First-principles data

Task: estimate the r2SCAN ΔSCF on r2SCAN+rVV10 geometries result for a surface Ru atom (bonded to 9 Ru, and to F of the adsorbate; 1.2 Å below the adsorbate-free surface's top heavy atom) beside intact adsorbed HF on Ru(0001) surface with a 1/4 ML p(2×2) oxygen adlayer in hcp hollow sites (coverage 0.99 per nm²) (remark: its lab check passed, but had no case like this).
Answer: EB(Ru 3d5/2) (EF = 0, calibrated to one experimental line) 279.60 eV, ΔBE(Ru 3d5/2) vs. the substrate peak -0.40 eV, Ru 3d5/2 core-level shift excluding final-state screening, relative to the same line of the substrate -0.35 eV and ΔBE_final(Ru 3d5/2) vs. substrate peak -0.05 eV